Computed values

mBEEF predicts that Rh_{Ir} (13-fold site) in Ir₃Si (I4/mcm) (16.7% Rh) has a near-Fermi-level density of states (DOS, window half-width ≈ 0.4 eV) of 0.620 states/eV per atom.

r2SCAN meta-GGA gives Sc₈AlIn₃Se₄ (R3̄m) a near-Fermi-level density of states (DOS, window half-width ≈ 0.4 eV) of 0.454 states/eV per atom.

DFT (PBEsol) predicts that Y3PS2 (P-3m1) has a near-Fermi-level density of states (DOS, window half-width ≈ 0.4 eV) of 0.351 states/eV per atom.

DFT (PBEsol) gives Si_{C} (5-fold site) in Ti₂Al₂Hf₂C₅ (R3̄m) (1 in 15) (remark: doubtful: the cells may differ in a second way, such as a distortion that only some of them made, so their differences needn't come from the stated change) a near-Fermi-level density of states (DOS, window half-width ≈ 0.4 eV) of 0.295 states/eV per atom.